First-principles data

a regular Ge-Si bond near the interface of SiO2 on Ge(001), 0.2 Å into the amorphous SiO2 from interface 2, at a site bonded to 2 Ge + 1 O + 1 Si / HISS (remark: one site in one model; a metastable level in HSE06; includes a wider rearrangement of the stack; the defect moves or rebonds away from this site; not converged with the cell's size; the same calculation in HSE06 missed its lab check) / +2/+1 CTL with respect to the VBM of Ge 0.01 eV
wurtzite gallium nitride, complex formed by Ca incorporated on the Ga sublattice and a vacant N site, charge 0, atom: N with 3 Ga at 1.89 to 1.90 Å and 1 Ca at 2.22 Å, 2.2 Å from the defect / HSE06 ΔSCF on r²SCAN geometries (remark: such values missed their lab check) / N 1s core-level shift relative to the perfect crystal -0.93 eV
the aqueous cleavage of the Si-H bond of SiH(GeH3)(OH)-H (a cluster model of SiGe) by water, 3 further explicit waters, in pure water, an alternative to the lowest path found, direct path with no adduct / PBE0-D3(BJ)/SMD//B3LYP-D4 (remark: this method missed its lab check) / ΔG‡(25 °C, largest rise from reactants or any earlier minimum) 96.7 kJ/mol
amorphous InGaZnO_x (In/Ga/Zn molar ratio 1/2/1), O atom (bonded to 2 Ga and 1 Zn; to 1 In, 2 Ga and 1 Zn without the defect; 2.36 Å from the defect) at an O vacancy (charge +2; the missing O was bonded to 2 Ga and 1 Zn; nearest metals Ga at 1.9 Å, Zn at 2.3 Å, Ga at 2.6 Å, Zn at 3.2 Å and Zn at 3.2 Å) / HSE06 on r²SCAN geometries (remark: such values missed their lab check; a learned potential made the glass) / nuclear quadrupole coupling constant C_Q of ¹⁷O 5.31 MHz